Formula  Space group  Theory  Remark  Result
Zn2In2S5  P63mc  r2SCAN with spin–orbit coupling  The undoped crystal's own electrons and holes change the coefficient by 10 μV/K or more up to 10¹⁹ per cm³ at 600 K and up to 10¹⁹ at 900 K, and the second set's often at heavier doping and lower temperature too. Those values, of which some even have their sign reversed, hang on the gap, and on giving electrons and holes the same relaxation time. r2SCAN usually makes a gap too narrow. HSE06 gives these bands a gap of 0.85 eV  300 K intrinsic carrier concentration 7.3e+15 per cm³; 600 K intrinsic carrier concentration 7.7e+17 per cm³; 900 K intrinsic carrier concentration 4.6e+18 per cm³
ullmannite-type IrSbS  -  r2SCAN with spin–orbit coupling  -  900 K intrinsic carrier concentration 2.9e+16 per cm³
Mg2C  Fm-3m  HSE06 with spin–orbit coupling  -  900 K intrinsic carrier concentration 3.5e+16 per cm³
CuGaSnSe4  I-4  r2SCAN with spin–orbit coupling  The undoped crystal's own electrons and holes change the coefficient by 10 μV/K or more up to 10¹⁹ per cm³ at 900 K, and the second set's often at heavier doping and lower temperature too. Those values hang on the gap, and on giving electrons and holes the same relaxation time. r2SCAN usually makes a gap too narrow. HSE06 gives these bands a gap of 1.31 eV  600 K intrinsic carrier concentration 2.5e+16 per cm³; 900 K intrinsic carrier concentration 6.7e+17 per cm³